DFT results

The (110) surface of GaNiCoHf [F-43m, cubic] (4.2 Å film) was studied in r2SCAN+rVV10, where its magnetic moment per atom equals 0.15 μB per atom.

Within LDA, VPd3 [Pm-3m] is found to have a magnetic moment per atom of 0.31 μB per atom.

YU3Bi4 [Pm-3m] was studied in GGA-PBEsol, where its magnetic moment per atom equals 1.02 μB per atom.

Within GGA-PBEsol, the (11-20) surface of Co3RhRu3 [R3m, rhombohedral] (5.2 Å film) is found to have a magnetic moment per atom of 0.65 μB per atom.

Sn3Fe13 [Pm-3m, cubic] was studied in r²SCAN, where its magnetic moment per atom equals 2.12 μB per atom.

A (001) film of Pd4PtRh (about 13 Å thick (on the ordered crystal's own axes), with Ni for the outermost Pd) was studied in r²SCAN, where its magnetic moment per atom equals 0.67 μB per atom.

Within r²SCAN, the (110) surface of TiMn2Al [Fm-3m] (10.4 Å film) (remark: doubtful) is found to have a magnetic moment per atom of 1.13 μB per atom.

AgFeAsO4 [I-4] was studied in HSE, where its magnetic moment per atom equals 0.57 μB per atom.

The (001) surface of AlFe2 [I41/amd, tetragonal] (16.7 Å film) was studied in r²SCAN, where its magnetic moment per atom equals 1.65 μB per atom.

Within GGA-PBEsol, the (110) surface of Co4Fe [I4/m, tetragonal] (4.4 Å film) is found to have a magnetic moment per atom of 1.95 μB per atom.

Within r2SCAN+D3(BJ), the (100) surface of NbTiO4 [Pmma, orthorhombic] (5.8 Å film) is found to have a magnetic moment per atom of 0.06 μB per atom.

Within r2SCAN+rVV10, RhNiF6 [R-3, rhombohedral] is found to have a magnetic moment per atom of 0.37 μB per atom.

The (010) surface of FeTlBr3 [Pnma, orthorhombic] (3.8 Å film) was studied in PBEsol+SOC, where its magnetic moment per atom equals 0.80 μB per atom.

The (110) surface of Cr2CoGe [F-43m] (8.1 Å film) was studied in GGA-PBEsol (remark: doubtful), where its magnetic moment per atom equals 0.03 μB per atom.

Within optPBE-vdW, PtFeCr2Zr8 [C222, orthorhombic] is found to have a magnetic moment per atom of 0.03 μB per atom.

Within GGA-PBEsol, the (100) surface of ZnPrSbO [P4/nmm, tetragonal] (6.1 Å film) is found to have a magnetic moment per atom of 0.53 μB per atom.